- short-circuited bottom SrRuO$_3$(001) (SrO-terminated) / tetragonal P4mm PbTiO$_3$(001) / top Pt(001) capacitor, 17 cation planes thick, ending in TiO2, cubic perovskite SrRuO3 and fcc Pt strained to fit the film, abrupt single-domain model, polarized away from the top interface, reached by spontaneous reversal from the opposite polarity, planes counted from the interface that the polarization points away from: r²SCAN+rVV10 (remark: not checked against measurements) out-of-plane polar shift between the cation and anion sublattices at cation layer 13 0.26 Å, out-of-plane polar shift between the cation and anion sublattices at cation layer 14 0.34 Å, out-of-plane polar shift between the cation and anion sublattices at cation layer 15 0.25 Å, out-of-plane polar shift between the cation and anion sublattices at cation layer 16 0.32 Å, out-of-plane polar shift between the cation and anion sublattices at cation layer 17 0.20 Å